First-principles data

Task: estimate the transition-state theory on optB88-vdW//r2SCAN+rVV10 result for the reaction Si-H* + BuSH → Si-SBu* + H2 (BuSH = butanethiol) on (0001)-oriented β-Si3N4 surface exposing 6.0 Si-H sites/nm² and 6.0 NH sites/nm² (1.50 nm² supercell, gas pressure 10 Pa) (remark: r2SCAN+rVV10 missed its lab check on sticking probabilities).
Answer: log10 of the net rate per site in s⁻¹ at 150 °C, ignoring competing reactions -17.9, log10 of the net rate per site in s⁻¹ at 250 °C, ignoring competing reactions -14.7, log10 of the net rate per site in s⁻¹ at 350 °C, ignoring competing reactions -12.4 and log10 of the net rate per site in s⁻¹ at 450 °C, ignoring competing reactions -10.8

Q: What does r2SCAN+rVV10 give for the reaction O-H* + HfCp2Me2 → O-Hf(C5H5)2Me* + CH4 (HfCp2Me2 = bis(cyclopentadienyl)dimethylhafnium) at a full inhibitor layer of acetylacetone (enol) (bound by Hacac + OH* → C5H7O2* + H2O; 3.3 per nm²), less one molecule per cell, on amorphous HfO2 with 6.7×10¹⁴ OH/cm² (surface cell area 1.19 nm²) (remark: not checked against measurements; one patch of a glass that a learned potential made)?
A: The energy of the adsorbed products relative to the separated reactants is 0.28 eV.

Q: What does DFT-r2SCAN give for migration of the ruthenium interstitial in N2TaTi (I41/amd, #141) (chemically ordered alloy) (remark: not checked against measurements)?
A: The migration barrier Em (∥ [010]) is 0.92 eV, the Em (3D) is 1.09 eV and the formation energy of the highest transition state for Ru migration, referenced to bulk Ru is 8.62 eV.

Q: What does ωB97X-D3(BJ) give for gaseous AgCl(CO)⁻ (doublet, anion of: carbonylchlorosilver)?
A: The harmonic wave number ν̃ of vibration 1 of 6 in order of increasing energy is 63 cm^-1, the harmonic wave number ν̃ of vibration 2 of 6 in order of increasing energy is 73 cm^-1, the harmonic wave number ν̃ of vibration 3 of 6 in order of increasing energy is 238 cm^-1, the harmonic wave number ν̃ of vibration 4 of 6 in order of increasing energy is 266 cm^-1, the harmonic wave number ν̃ of vibration 5 of 6 in order of increasing energy is 368 cm^-1 and the harmonic wave number ν̃ of vibration 6 of 6 in order of increasing energy is 1826 cm^-1.